Simulation summary

According to r2SCAN ΔSCF, a Zn atom (with a share of the trapped electrons; neighbours O at 2.01 and 2.05 Å; nearest metal Zn at 2.43 Å; 2.66 Å from the defect) at interstitial H (charge -1; as a hydroxyl; nearest metals Ga at 2.5 Å, Zn at 2.6 Å, Ga at 2.7 Å, Zn at 2.7 Å and Zn at 2.7 Å) in amorphous gallium-zinc oxide (1:2 Ga:Zn) (remark: not checked against measurements; a learned potential made the glass; metals trap two of the electrons, and in HSE06 such forms are almost never as stable as charge +1; without the cell's charged background, about 0.2 eV higher per unit of positive charge) has a core-level Zn 2p binding-energy shift (relative to its element's mean in the defect-free film) of -0.20 eV.

At the HSE06 ΔSCF on r2SCAN geometries level, a Zn atom (with a share of the trapped electrons; neighbours O at 1.92, 1.99 and 2.13 Å; nearest metal Zn at 2.39 Å; 1.83 Å from the defect) at an O vacancy with one H 3.9 Å away (charge -1; as H on metal; the missing O was bonded to 1 In and 3 Zn; the metals nearest to the vacant site are Zn at 1.5 Å, Zn at 1.7 Å, Zn at 1.8 Å, Zn at 2.6 Å and Zn at 2.9 Å) in amorphous In-Zn oxide (In:Zn = 1:3) (remark: not checked against measurements; a learned potential made the glass; metals trap two of the electrons, and in HSE06 such forms are almost never as stable as charge +1; without the cell's charged background, about 0.2 eV higher per unit of positive charge) shows a core-level Zn 2p binding-energy shift (relative to its element's mean in the defect-free film) of 0.25 eV.